theta-alumina, defect pair of F incorporated on the O sublattice and Mg incorporated on the Al sublattice ($\mathrm{F_{O}}$–$\mathrm{Mg_{Al}}$), charge -1, spin 1/2, on the O site with 3 Al at a mean 1.83 Å and the Al site with 6 O at a mean 1.93 Å, about C1 symmetry, nucleus: O with 3 Al at 1.77 to 1.80 Å, 1.77 Å from the atom with the most spin by DD-PBE0 on HSE06 geometries (remark: this charge is never the stable one) → ¹⁷O Fermi contact term -164 MHz, A$_{dip}$(¹⁷O) (A∥ = A$_{iso}$ + 2A_dip) -12.3 MHz, C$_Q$(¹⁷O) 2.90 MHz, Voronoi atomic spin population ρ 0.092 electrons
hexagonal lanthanum oxide, Ge incorporated on the La sublattice ($\mathrm{Ge_{La}}$), charge -2, spin 1/2, about C1 symmetry, nucleus: O with 1 Ge at 1.98 Å and 5 La at 2.61 to 2.97 Å, 1.98 Å from the atom with the most spin by DD-PBE0 on HSE06 geometries (remark: this charge is never the stable one) → ¹⁷O Fermi contact term -5.03 MHz, A$_{dip}$(¹⁷O) (A∥ = A$_{iso}$ + 2A_dip) -7.17 MHz, C$_Q$(¹⁷O) -3.26 MHz, Voronoi atomic spin population ρ 0.058 electrons
rutile TiO2 (P42/mnm), Ga on Ti's site next to interstitial H, charge -1, spin 1/2, about C1 symmetry, nucleus: O with 3 Ti at 1.87 to 2.04 Å, 2.04 Å from the atom with the most spin by PBEsol on HSE06 geometries → ¹⁷O Fermi contact term 3.62 MHz, A$_{dip}$(¹⁷O) (A∥ = A$_{iso}$ + 2A_dip) -1.72 MHz, Voronoi atomic spin population ρ 0.010 electrons
monoclinic zirconia, defect pair of Nb incorporated on the Zr sublattice and Y incorporated on the Zr sublattice ($\mathrm{Nb_{Zr}}$–$\mathrm{Y_{Zr}}$), charge +1, spin 1/2, about C1 symmetry, nucleus: O with 3 Zr at 2.07 to 2.19 Å, 2.68 Å from the atom with the most spin by r²SCAN on HSE06 geometries (remark: in a test radical the isotropic part was over 25% off the all-electron value) → ¹⁷O Fermi contact term -14.4 MHz, A$_{dip}$(¹⁷O) (A∥ = A$_{iso}$ + 2A_dip) -14.2 MHz
HfO2 (Pca21), C on O's site next to Zr on Hf's site, charge +1, spin 1/2, on the O site with 4 Hf at a mean 2.18 Å, about C1 symmetry, nucleus: O with 1 C at 1.43 Å, 3 Hf at 2.13 to 2.74 Å and 1 Zr at 2.18 Å, 1.43 Å from the atom with the most spin by HSE06 (remark: the electron may be partly the host's own) → ¹⁷O Fermi contact term -12.0 MHz, A$_{dip}$(¹⁷O) (A∥ = A$_{iso}$ + 2A_dip) -18.5 MHz, C$_Q$(¹⁷O) -7.90 MHz, asymmetry parameter of the electric-field-gradient (EFG) tensor 0.14, Voronoi atomic spin population ρ 0.103 electrons, spin-up minus spin-down s occupation in the atom's PAW sphere 0.002 electrons
beta-gallium oxide (#12), defect pair of Fe incorporated on the Ga sublattice and Li incorporated on the Ga sublattice ($\mathrm{Fe_{Ga}}$–$\mathrm{Li_{Ga}}$), charge +1, spin 3, on the Ga site with 4 O at a mean 1.84 Å and the Ga site with 6 O at a mean 2.00 Å, about C1 symmetry, nucleus: O with 2 Ga at 1.82 to 1.96 Å and 1 Fe at 1.97 Å, 1.97 Å from the atom with the most spin by HSE06 → ¹⁷O Fermi contact term -12.4 MHz, A$_{dip}$(¹⁷O) (A∥ = A$_{iso}$ + 2A_dip) -2.00 MHz, C$_Q$(¹⁷O) 4.92 MHz, asymmetry parameter of the electric-field-gradient (EFG) tensor 0.51, Voronoi atomic spin population ρ 0.142 electrons, spin-up minus spin-down s occupation in the atom's PAW sphere 0.009 electrons
C-type yttrium oxide, defect pair of Ca incorporated on the Y sublattice and Hf incorporated on the Y sublattice ($\mathrm{Ca_{Y}}$–$\mathrm{Hf_{Y}}$), charge +1, spin 1/2, on the Y site with 6 O at a mean 2.28 Å and the Y site with 6 O at a mean 2.28 Å, about C1 symmetry, nucleus: O with 4 Y at 2.26 to 2.35 Å, 2.83 Å from the atom with the most spin by HSE06 → ¹⁷O Fermi contact term -8.56 MHz, A$_{dip}$(¹⁷O) (A∥ = A$_{iso}$ + 2A_dip) -11.8 MHz, C$_Q$(¹⁷O) -1.68 MHz, asymmetry parameter of the electric-field-gradient (EFG) tensor 0.25, Voronoi atomic spin population ρ 0.069 electrons, spin-up minus spin-down s occupation in the atom's PAW sphere 0.002 electrons
cubic MgO (magnesium oxide) (#225), defect pair of Sc incorporated on the Mg sublattice and Ti incorporated on the Mg sublattice ($\mathrm{Sc_{Mg}}$–$\mathrm{Ti_{Mg}}$), charge +1, spin 1, about C2v symmetry, nucleus: O with 1 Sc at 2.10 Å and 5 Mg at 2.13 to 2.14 Å, 3.6 Å from the atom with the most spin, mean of 2 alike by PBEsol on HSE06 geometries → ¹⁷O Fermi contact term 0.12 MHz, A$_{dip}$(¹⁷O) (A∥ = A$_{iso}$ + 2A_dip) -0.38 MHz, C$_Q$(¹⁷O) 0.54 MHz, Voronoi atomic spin population ρ 0.006 electrons